Simulation summary

Task: estimate the r²SCAN on HSE06 geometries result for In on C's site in C (Fd-3m) (charge 0, spin 1/2, about C3v symmetry, nucleus: C with 4 C at 1.52 to 1.55 Å, 5.41 Å from the atom with the most spin, mean of 3 alike) (remark: in a test radical the isotropic part was over 25% off the all-electron value).
Answer: isotropic HFCC for ¹³C 5.79 MHz and dipolar part of the ¹³C hyperfine interaction, (A∥ − A_iso)/2 1.37 MHz

Q: What does DD-PBE0 on HSE06 geometries give for silicon-site vanadium complexed with carbon-site chlorine in 4H-silicon carbide (4H polytype, charge +3, spin 1/2, on the quasi-cubic site of C and the quasi-cubic site of Si, about Cs symmetry, nucleus: C with 4 Si at 1.85 to 1.89 Å, 3.96 Å from the atom with the most spin, mean of 2 alike)?
A: The isotropic HFCC for ¹³C is 8.03 MHz, the dipolar part of the ¹³C hyperfine interaction, (A∥ − A_iso)/2 is 1.15 MHz and the Voronoi atomic spin population ρ is 0.009 electrons.

Q: What does PBEsol on HSE06 geometries give for a silicon-on-nitrogen antisite defect complexed with nitrogen-site carbon in β-silicon nitride (charge -1, spin 1/2, on the N site with 3 Si at a mean 1.73 Å and the N site with 3 Si at a mean 1.73 Å, about C1 symmetry, nucleus: C with 4 Si at 1.82 to 1.95 Å, part of the defect, 3.37 Å from the atom with the most spin) (remark: this charge is never the stable one)?
A: The isotropic HFCC for ¹³C is 63.2 MHz, the dipolar part of the ¹³C hyperfine interaction, (A∥ − A_iso)/2 is 4.96 MHz and the Voronoi atomic spin population ρ is 0.071 electrons.

Q: What does hybrid DFT (HSE06) give for a boron vacancy complexed with boron-site carbon in h-boron nitride (at the measured lattice, charge -1, spin 1/2, about Cs symmetry, nucleus: C with 3 N at 1.27 to 1.42 Å, part of the defect, 3.0 Å from the atom with the most spin)?
A: The isotropic HFCC for ¹³C is -0.66 MHz, the dipolar part of the ¹³C hyperfine interaction, (A∥ − A_iso)/2 is 0.53 MHz and the Voronoi atomic spin population ρ is -0.001 electrons.

Q: What does DD-PBE0 on HSE06 geometries give for nitrogen-site carbon complexed with nitrogen-site carbon in wurtzite aluminum nitride (charge +3, spin 1/2, about Cs symmetry, nucleus: C with 1 C at 1.34 Å and 4 Al at 1.93 to 2.30 Å, part of the defect, 1.34 Å from the atom with the most spin)?
A: The isotropic HFCC for ¹³C is 5.59 MHz, the dipolar part of the ¹³C hyperfine interaction, (A∥ − A_iso)/2 is 28.7 MHz and the Voronoi atomic spin population ρ is 0.287 electrons.

Task: estimate the hybrid DFT (HSE06) result for a potassium interstitial complexed with oxygen-site carbon in alpha-quartz silica (P3₂21, no. 154) (charge +1, spin 1, about C1 symmetry, nucleus: C with 2 Si at 1.82 Å and 1 K at 2.75 Å, part of the defect and with the most spin).
Answer: isotropic HFCC for ¹³C 93.0 MHz, dipolar part of the ¹³C hyperfine interaction, (A∥ − A_iso)/2 -37.1 MHz, Voronoi atomic spin population ρ 1.684 electrons, s contribution to the site's PAW-sphere spin magnetisation 0.055 electrons and net p-electron spin within the atom's projector augmented-wave sphere 0.808 electrons

Task: estimate the DD-PBE0 on HSE06 geometries result for C on O's site next to Ge on Zr's site in monoclinic ZrO2 (P21/c) (charge -1, spin 1/2, on the O site with 4 Zr at a mean 2.21 Å, about C1 symmetry, nucleus: C with 1 Ge at 1.91 Å and 3 Zr at 2.32 to 2.50 Å, part of the defect and with the most spin) (remark: this charge is never the stable one).
Answer: isotropic HFCC for ¹³C 44.7 MHz, dipolar part of the ¹³C hyperfine interaction, (A∥ − A_iso)/2 61.2 MHz and Voronoi atomic spin population ρ 0.726 electrons